According to DFT (PBEsol), SnHgCu2S4 in I-4 has a reflectance at 589 nm of 30.57 %, a refractive index at 589 nm of 3.005, an extinction coefficient at 589 nm of 1.128, a refractive index at 193 nm of 2.168 and an extinction coefficient at 193 nm of 1.838.

According to DFT (PBEsol), Sr3TiFe2O9 in P4/mmm (+0.8% uniaxial strain along [110]) has a reflectance at 589 nm of 35.93 %, a refractive index at 589 nm of 2.336, an extinction coefficient at 589 nm of 1.859, a refractive index at 193 nm of 1.535 and an extinction coefficient at 193 nm of 0.580.

According to LAK, WZr2Si2 in P4/mbm has a reflectance at 589 nm of 50.10 %, a refractive index at 589 nm of 3.515, an extinction coefficient at 589 nm of 2.791, a refractive index at 193 nm of 2.191 and an extinction coefficient at 193 nm of 1.998.

According to DFT (PBEsol), Ni2NbSi in Fm-3m (remark: doubtful: two programs disagree under PBEsol) has a reflectance at 589 nm of 41.65 %, a refractive index at 589 nm of 3.811, an extinction coefficient at 589 nm of 1.725 and an extinction coefficient at 193 nm of 2.172.

According to r2SCAN meta-GGA, SnCu3 in P63/mmc has a reflectance at 589 nm of 60.70 %, a refractive index at 589 nm of 2.971, an extinction coefficient at 589 nm of 3.804, a refractive index at 193 nm of 1.274 and an extinction coefficient at 193 nm of 2.067.

According to DFT-LDA, Zr2GeAsTe2 in P-4m2 has a reflectance at 589 nm of 51.18 %, a refractive index at 589 nm of 4.109, an extinction coefficient at 589 nm of 2.750, a refractive index at 193 nm of 1.293 and an extinction coefficient at 193 nm of 2.684.

According to HSE06 hybrid DFT, Sr3BaO8 in Pmm2 ([001]–[100] shear strain: +2.25%) has a reflectance at 589 nm of 6.033 %, a refractive index at 589 nm of 1.651, an extinction coefficient at 589 nm of 0.000, a refractive index at 193 nm of 1.806 and an extinction coefficient at 193 nm of 0.165.

According to AM05, AgSbSn in R-3m has a reflectance at 589 nm of 83.45 %, a refractive index at 589 nm of 1.173, an extinction coefficient at 589 nm of 4.862, a refractive index at 193 nm of 0.692 and an extinction coefficient at 193 nm of 1.942.